Calculated properties

am-InGaZnO4, O atom (bonded to 1 In, 1 Ga and 1 Zn at 1.82 to 2.10 Å), defect-free, quenched sample 6; LAK on r²SCAN geometries (remark: such values missed their lab check; a learned potential made the glass); ¹⁷O quadrupolar coupling constant C_Q: -2.95 MHz